First-principles data

Al$_5$Ta$_4$ in I4/mmm, tetragonal | r2SCAN | modulus of rigidity (G): 88.5 GPa | elastic modulus: 224 GPa | Poisson's ratio: 0.27 | crystallographic density D$_x$: 9.71 g/cm³ | incompressibility K: 159 GPa | universal elastic anisotropy index: 0.15
C$_4$H$_8$N$_2$O$_6$U in C2/c, monoclinic | r2SCAN+rVV10 | B$_0$: 22 GPa
zinc-blende GaN in F-43m | r2SCAN | effective mass of electrons: 0.18 mₑ; vs lab value: electron mass = 0.15 m_e (zincblende)
CuRhCoTa in Pmmm, orthorhombic | r2SCAN | bulk resistivity times mean free path along the axis where the product is largest: 33.5 ×10⁻¹⁶ Ω m²
VTiRbS$_4$ in Cm, monoclinic | r2SCAN | energy above hull (E$_{hull}$): 17 meV atom⁻¹ | cohesive energy of the solid: 4.59 eV atom⁻¹ | crystallographic density D$_x$: 3.12 g/cm³
Sn$_2$AuSe in R-3m, rhombohedral | r2SCAN+rVV10 | unscreened free-electron (Drude) plasma energy: 7.07 eV | minimum Drude plasma frequency over polarization directions: 6.84 eV | energy of the lowest plasmon mode: 12.76 eV | localized surface plasmon resonance quality factor −ε$_1$/ε$_2$ at 633 nm: 0.56 | percentage of solar radiation absorbed by an opaque slab: 26 % | luminous transmittance of a 10 nm thick film: 15 %
ZnFe$_{14}$Cr in Cmmm, orthorhombic | r2SCAN | Cr 3d projected DOS at the Fermi level (states/eV per Cr atom): 0.70 | Fe 3d projected DOS at the Fermi level (states/eV per Fe atom): 0.44 | Zn 3d projected DOS at the Fermi level (states/eV per Zn atom): 0.012
GaZn$_2$Y in Amm2, orthorhombic | r2SCAN | ε″ (interband, 0.5 eV): 35 | ε″ (interband, 0.75 eV): 40 | ε″ (interband, 1 eV): 36 | ε″ (interband, 1.25 eV): 30 | ε″ (interband, 1.5 eV): 29 | ε″ (interband, 2 eV): 25
Hf2RhPt in Cmcm | r2SCAN | ε″ (interband, 0.5 eV): 47 | ε″ (interband, 0.75 eV): 31 | ε″ (interband, 1 eV): 28 | ε″ (interband, 1.25 eV): 23 | ε″ (interband, 1.5 eV): 21 | ε″ (interband, 2 eV): 19
Cu$_2$BiLa$_3$O$_8$ in P4mm, tetragonal | r2SCAN | mean atomic volume: 14.2 Å³/atom
ordered Ba$_{0.5}$Ca$_{0.5}$Si in Pmc2$_1$, orthorhombic | r2SCAN | magnitude of the Ca quadrupole coupling constant: 3.20 MHz | highest ν$_{NQR}$(Ca): 0.685 MHz
Cu$_2$Pt$_2$Ni$_3$ in C2/m, monoclinic | r2SCAN | DOS(E$_F$) (with SOC): 0.97 per eV per atom | atomisation energy per atom including spin-orbit effects: 4.59 eV atom⁻¹